Calculated properties

C4H4GaI3N2 (P-1, no. 2), ε_biax = -3.6% in the (010) plane
functional: HSE06+D3(BJ)
remark: doubtful
mean electron mass: 3.83 m_e

C15H7Cl2N4O2 (P21/c, no. 14), 1 GPa
functional: rVV10
lowest optical phonon at the zone centre (negative if imaginary): 27.63 cm⁻¹

Ni8Sb2P (C2/m)
functional: PET-OMat-S (machine-learned potential)
bulk modulus: 157 GPa

LaIrGa2 (Cmcm, no. 63)
functional: HSE06
remark: doubtful: it includes the strain energy of another functional's geometry
energy of formation: -0.83 eV/atom

Sr4CaZn (P4/mmm, no. 123), -3.6% (001) biaxial strain, out-of-plane dimension fixed
functional: AM05
density of states within about 0.2 eV of the Fermi level: 0.887 states/eV per atom

NaScO2 (R-3m, no. 166)
functional: HSE06
mean electron mass: 0.53 m_e

Zr3Pd5 (P4/mmm, no. 123), +0.75% [110] uniaxial strain
functional: r2SCAN
volume: 17.7 Å³/atom

carbon disulphide (Cmce, no. 64), 0.5 GPa
functional: LDA
remark: doubtful: it relaxed to a cell whose proportions differ from the given one's by over 8%
mean electron mass: 0.54 m_e